Compound & Symmetry & Functional & Elastic stiffness coefficient c$_{11}$ [GPa] & Elastic stiffness coefficient c$_{12}$ [GPa] & Elastic stiffness coefficient c$_{44}$ [GPa] \\
\hline
Ag$_{2}$BiLi & Fm-3m & SevenNet-l3i5 (machine-learned potential) & 44.73 & 55.89 & 4.09 \\